Computed values

Crystal; Space group; System; Theory; Result
Sr2NiCuAs2; P-6m2; on the lattice of Sr2NiCuP2; r2SCAN+rVV10; density of states N(E) averaged over approximately EF ± 0.2 eV 0.315 states/eV per atom
LaZrCo2Si2; P-3m1; -1% biaxial strain in the (0001) plane; LDA; density of states N(E) averaged over approximately EF ± 0.2 eV 0.822 states/eV per atom
Nb3C; Cmcm; on the lattice of V3C; r2SCAN; density of states N(E) averaged over approximately EF ± 0.2 eV 0.424 states/eV per atom
Cu3Si2; R-3m; -; TM; density of states N(E) averaged over approximately EF ± 0.2 eV 0.267 states/eV per atom
WIr2; Cmcm; on the lattice of WNi2; r2SCAN-L; density of states N(E) averaged over approximately EF ± 0.2 eV 0.549 states/eV per atom
YRu2Ga2C; P4/mmm; on the lattice of YFe2Ga2C; HSE06; density of states N(E) averaged over approximately EF ± 0.2 eV 0.425 states/eV per atom
Sc2S; P-3m1; +1.2% uniaxial strain along [1-100]; PBEsol; "density of states N(E) averaged over approximately EF ± 0.2 eV 0.963 states/eV per atom; avg. Fermi velocity vF 2.205 10⁵ m/s; elastic strain energy 1.063 meV/atom; uniaxial stress (tension positive) 1.241 GPa"
Mg4AuSn; I422; -; LDA (VWN); density of states N(E) averaged over approximately EF ± 0.2 eV 0.411 states/eV per atom
ScMo2B6; P6/mmm; -; r2SCAN-L; density of states N(E) averaged over approximately EF ± 0.2 eV 0.470 states/eV per atom
AuIn2; Fm-3m; +0.8% uniaxial strain along [111]; MS1; "density of states N(E) averaged over approximately EF ± 0.2 eV 0.326 states/eV per atom; avg. Fermi velocity vF 11.84 10⁵ m/s; elastic strain energy -0.283 meV/atom; uniaxial stress (tension positive) -0.026 GPa"
SnSTe; P-3m1; -; r2SCAN+rVV10+SOC; density of states N(E) averaged over approximately EF ± 0.2 eV 0.267 states/eV per atom
MgAuSb; F-43m; -; r2SCAN-L; "density of states N(E) averaged over approximately EF ± 0.2 eV 0.157 states/eV per atom; avg. Fermi velocity vF 6.278 10⁵ m/s"
ZrTiN2; P-6m2; -; PBEsol; "density of states N(E) averaged over approximately EF ± 0.2 eV 0.275 states/eV per atom; avg. Fermi velocity vF 4.300 10⁵ m/s; arithmetic mean of the Voigt and Reuss shear moduli 149.8 GPa; VRH-averaged elastic modulus E 379.7 GPa; stiffness matrix element C11 513.3 GPa; stiffness matrix element C12 153.5 GPa"
Zr2Hf2CoIrSi4; C222; -; PBEsol; "density of states N(E) averaged over approximately EF ± 0.2 eV 0.656 states/eV per atom; spin polarization ratio near the Fermi energy -4.73 %; arithmetic mean of the Voigt and Reuss shear moduli 46.73 GPa; VRH-averaged elastic modulus E 127.8 GPa; maximum local spin moment 0.817 μ_B; ν_VRH 0.368"
Li5AgCu4; Cmmm; -2.25% uniaxial strain along [100]; r2SCAN+rVV10; density of states N(E) averaged over approximately EF ± 0.2 eV 0.291 states/eV per atom
HfMo3C2N2; P-3m1; -; PBEsol; "density of states N(E) averaged over approximately EF ± 0.2 eV 0.247 states/eV per atom; arithmetic mean of the Voigt and Reuss shear moduli 228.0 GPa; VRH-averaged elastic modulus E 556.6 GPa; stiffness matrix element C11 590.0 GPa; stiffness matrix element C12 164.5 GPa; stiffness matrix element C13 185.2 GPa"